SiC in F-43m, recoiling C atom, bonded to 4 Si, 184-atom cell at 0 K, kicked along [0.17 -1 0.01], 48° from pointing at a bonded neighbour, on a line that passes 0.7 Å from the C atom 4.3 Å ahead, one trajectory after a recoil of 20.6 eV; r2SCAN molecular dynamics; PE at 269.95 fs, referenced to the perfect lattice: 14.19 eV
Si in Fd-3m, silicon recoil atom, E_PKA = 14.3 eV, single run, coordination 4 Si, 144-atom box, 0 K, recoil angle ≈3° to [110] and 37° to a PKA-to-neighbor bond vector, impact parameter b = 0.2 Å for Si 3.8 Å ahead; r2SCAN molecular dynamics; PE at 38.33 fs, referenced to the perfect lattice: 8.23 eV; PE at 57.59 fs, referenced to the perfect lattice: 10.81 eV; PE at 85.37 fs, referenced to the perfect lattice: 12.55 eV
Al2O3 (aluminum oxide), oxygen recoil atom, corundum-type, 4-fold Al coordination, 190-atom cell, T = 0 K, single 32.6 eV recoil event along [1 -0.64 -0.36 -0.5], 54° from the vector to a bonded neighbor, aimed to pass 0.7 Å from the O atom 2.6 Å ahead; r2SCAN molecular dynamics; PE at 27.57 fs, referenced to the perfect lattice: 21.79 eV; PE at 42.26 fs, referenced to the perfect lattice: 23.99 eV; PE at 63.42 fs, referenced to the perfect lattice: 25.47 eV; PE at 94.04 fs, referenced to the perfect lattice: 20.04 eV; PE at 139.54 fs, referenced to the perfect lattice: 20.70 eV; PE at 210.79 fs, referenced to the perfect lattice: 18.42 eV
SiGe in F-43m, recoiling Si atom, bonded to 4 Ge, 144-atom cell at 0 K, kicked along [0.27 -0.77 1], 48° from pointing at a bonded neighbour, on a line that passes 1.0 Å from the Si atom 3.8 Å ahead, one trajectory after a recoil of 11.9 eV; RPBE on r2SCAN geometries (remark: not checked against measurements); maximum potential energy along the trajectory relative to the perfect crystal: 8.53 eV
Si3N4, silicon recoil atom, structure: β-Si3N4, coordination: 4 N, cell: 182 atoms, temperature: 0 K, knock-on direction: [-0.11 -0.13 0.24 1], angle from direction to a bonded neighbor: 23°, impact parameter: 0.7 Å to N 1.6 Å ahead, recoil energy: 56.3 eV, one trajectory; DFT-r2SCAN (remark: not checked against measurements); maximum potential energy along the trajectory relative to the perfect crystal: 42.79 eV
MgO (magnesium oxide) in Fm-3m, oxygen recoil atom, E_PKA = 74 eV, single run, coordination 6 Mg, 184-atom box, 0 K, recoil angle ≈3° to [211] and 33° to a PKA-to-neighbor bond vector, impact parameter b = 1.1 Å for Mg 1.8 Å ahead; r2SCAN molecular dynamics (remark: the pseudopotentials are a few % off in the closest collision); PE at 28.02 fs, referenced to the perfect lattice: 37.77 eV; PE at 41.25 fs, referenced to the perfect lattice: 43.56 eV; PE at 63.28 fs, referenced to the perfect lattice: 48.39 eV; PE at 94.7 fs, referenced to the perfect lattice: 41.45 eV; PE at 140.41 fs, referenced to the perfect lattice: 38.00 eV; PE at 208.88 fs, referenced to the perfect lattice: 28.55 eV
SiO2, oxygen recoil atom, α-quartz phase, one run, 22.6 eV primary knock-on atom with 2 bonds to Si, 180 atoms, T = 0 K, initial velocity along [0.45 0.55 -1 -0.62] at 48° to one of its bond vectors, aimed 0.6 Å off the O atom 4.5 Å ahead; r2SCAN molecular dynamics; PE at 311.69 fs, referenced to the perfect lattice: 11.07 eV